First-principles data

crystal & system & method & remark & result \\
\hline
otherwise H-covered Si(001)-2×1 with unrebonded SB steps & reaction NH3(g) → NH2* + H* (dissociative adsorption) at two neighbouring atoms of a step's edge (bare Si and bare Si), 4.73 nm² cell & transition-state theory on HSE06-D3(BJ)//r2SCAN+rVV10 & r2SCAN+rVV10 missed its lab check on barriers; a spin crossing wasn't calculated & log10 of the rate constant of crossing the barrier in s⁻¹ (from the adsorbed state, 400 °C) 9.7; log10 of the rate constant of crossing the barrier in s⁻¹ (from the adsorbed state, 600 °C) 10.4; log10 of the rate constant of crossing the barrier in s⁻¹ (from the adsorbed state, 800 °C) 10.9; log10 of the rate constant of crossing the barrier in s⁻¹ (from the adsorbed state, 1000 °C) 11.2 \\
strained Si$_{0.5}$Ge$_{0.5}$(001)-(2×1):H, lattice-matched in plane to Si (strain −2.0%) & reaction Si2H6(g) + H* → SiH3* + SiH4(g) (exchange with a surface group; the molecule's Si atom gives one of its own H atoms to the leaving group, and takes the surface's) at a surface Si atom, slab model with a 2.36 nm² lateral cell & transition-state theory on ωB97M-V//r2SCAN+rVV10 with a CCSD(T) cluster correction & not checked against measurements; one random arrangement of the alloy & log10 of the rate constant of crossing the barrier in s⁻¹ (from the adsorbed state, 800 °C) 3.4; log10 of the rate constant of crossing the barrier in s⁻¹ (from the adsorbed state, 1000 °C) 4.8 \\
OH-terminated SiO$_{2}$(101) (α-cristobalite, single silanols, 4.9 OH nm⁻²) & etch step (*O)3ZrF + HF(g) → (*O)2ZrF2···*OH (HF adding across the Zr-O back bond; Zr in place of the reacting Si atom), simulation box with 1.63 nm² in-plane area & transition-state theory on r2SCAN+rVV10 & this method missed its lab check on barriers; a lower adsorbed state, with the proton already passed, may exist; a lower path may exist & log10 of the rate constant of crossing the barrier in s⁻¹ (from the adsorbed state, 25 °C) 6.8; log10 of the rate constant of crossing the barrier in s⁻¹ (from the adsorbed state, 250 °C) 9.5; log10 of the rate constant of crossing the barrier in s⁻¹ (from the adsorbed state, 600 °C) 10.9 \\